First-principles data

Calculations on a (100) slab of YRh$_{3}$P (I4mm, #107) (t$_{film}$ = 3.9 Å) with hybrid DFT (HSE06) yield an electronic density of states near the Fermi level (within about 0.2 eV) of 0.311 states/eV per atom.

With HSE12s, we obtain for the (100) surface of Y2Rh2Zn (C2/c) (19.1 Å film) (remark: doubtful: it includes the strain energy of another functional's geometry) a surface formation energy of 1.32 J/m².

Calculations on the neutral La self-interstitial in CaLa$_{2}$RuO$_{6}$ (P2$_{1}$/c, #14) (40-site supercell) with DFT (r2SCAN) yield a maximum host-atom displacement of 0.789 Å.

Calculations on the (10-10) surface of NbMoCo4 (P-3m1) (8.1 Å film) with HSEsol (remark: doubtful) yield a work function of 4.30 eV.

With optPBE-vdW, we obtain for a (010) slab of CsK$_{2}$Cl$_{3}$ (Immm, #71) (t$_{film}$ = 6.6 Å) (remark: doubtful: it includes the strain energy of another functional's geometry) a surface formation energy of 0.18 J/m².

Calculations on UPTe (I4/mmm, #139) with hybrid DFT (HSE06) yield an electronic density of states near the Fermi level (within about 0.2 eV) of 0.255 states/eV per atom, a degree of spin polarisation around E$_{F}$ of 13.03 % and a largest local magnetic moment (spin contribution) of 1.938 μ_B. As measured, it has an ordered moment of 1.4 μB (UGeTe type, for U).

Calculations on a neutral vacant Ag site in AgAt (F$\bar{4}$3m, #216) (32-atom host supercell, At-rich regime) with DFT (r2SCAN) yield an E$_{form}$ of -0.31 eV.

With DFT-PBEsol, we obtain for the (100) surface of IrZn8 (I4/mmm) (16.3 Å film) a work function of 4.09 eV.

With DFT-PBEsol, we obtain for a neutral vacant Fe site (7-fold site) in Sc$_{3}$Fe$_{7}$Ga$_{2}$ (C2/m, #12) (36-site supercell) an electronic density of states near the Fermi level (within about 0.4 eV) of 0.896 states/eV per atom, a degree of spin polarisation around E$_{F}$ of -10.96 %, a total spin moment per cell of 28.29 μ_B and a largest local magnetic moment (spin contribution) of 1.808 μ_B.

With DFT-PBEsol, we obtain for TiCoGe (P6$_{3}$mc, #186) (remark: without LO-TO splitting) an ω$_{max}$(Γ) of 285 cm-1.

Calculations on a (11$\bar{2}$0) slab of Ta$_{2}$VO$_{6}$ (P$\bar{3}$1m, #162) (t$_{film}$ = 10.3 Å) with LDA+U yield a valence band maximum below the vacuum level of 5.04 eV.

With DFT (r2SCAN), we obtain for Pt substituting for Cu in B2 PdCu (Pm-3m) (12.5% Pt) an electronic density of states near the Fermi level (within about 0.4 eV) of 0.751 states/eV per atom.

Calculations on RhCo$_{2}$ (Fd$\bar{3}$m, #227) with DFT (LDA) (remark: doubtful: the average over energy may be far from the value at the Fermi level itself, and can even change the other way) yield a degree of spin polarisation around E$_{F}$ of -49.86 %.

With hybrid DFT (HSE06), we obtain for a (100) slab of USbTe (P4/nmm, #129) (t$_{film}$ = 6.4 Å) an electronic density of states near the Fermi level (within about 0.2 eV) of 0.326 states/eV per atom, a degree of spin polarisation around E$_{F}$ of 4.70 % and a largest local magnetic moment (spin contribution) of 2.574 μ_B.

With hybrid DFT (HSE06), we obtain for Zr$_{6}$FeSn$_{2}$ (P$\bar{6}$2m, #189) a computed band gap of 0.00 eV.

With DFT-PBEsol, we obtain for Mn-site Fe in orthorhombic perovskite KMnF$_{3}$ (Pnma, #62) (sublattice concentration 1/8) (remark: not the ground state) a total spin moment per cell of 39 μ_B and a largest local magnetic moment (spin contribution) of 4.344 μ_B.

With DFT (r2SCAN), we obtain for a neutral vacant As site (site 2 of 4) in Ga$_{6}$NPAs$_{4}$ (Cm, #8) (36-atom host supercell, chemical potentials taken from the elemental phases) an E$_{form}$ of 2.81 eV.

With DFT (r2SCAN), we obtain for a (11$\bar{2}$0) slab of IrF$_{3}$ (R$\bar{3}$c, #167) (t$_{film}$ = 4.9 Å) a valence band maximum below the vacuum level of 6.80 eV.

Calculations on YMnSiN (P4/nmm, #129) with DFT (r2SCAN) yield an electronic density of states near the Fermi level (within about 0.2 eV) of 0.408 states/eV per atom, a degree of spin polarisation around E$_{F}$ of 22.76 % and a largest local magnetic moment (spin contribution) of 2.005 μ_B.

Calculations on Ga$_{7}$P$_{2}$As$_{3}$Sb$_{2}$ (P1, #1) with DFT (r2SCAN) yield a cell length a of 4.055 Å, a unit-cell parameter b of 5.731 Å and a unit cell dimension c of 14.64 Å.

Calculations on a (11$\bar{2}$0) slab of ordered Hg$_{0.5}$Mg$_{0.5}$Te (R3m, #160) (t$_{film}$ = 9.2 Å) with HSE06@PBE yield a computed lowest direct bandgap of 1.970 eV.

With hybrid DFT (HSE06), we obtain for Hg$_{2}$Zn$_{5}$S$_{6}$Se (P1, #1) a computed largest energy gap near the Fermi level of 1.777 eV and a computed occupied-unoccupied gap of 1.777 eV.

With BEEF-vdW, we obtain for a (010) slab of YSc$_{5}$S$_{6}$ (C2/m, #12) (t$_{film}$ = 11.0 Å) a work function of 3.27 eV.

Calculations on a (001) slab of LaRhSi (P2$_{1}$3, #198) (t$_{film}$ = 6.3 Å) with r²SCAN+D3(BJ)+SOC yield an electronic density of states near the Fermi level (within about 0.2 eV) of 0.598 states/eV per atom.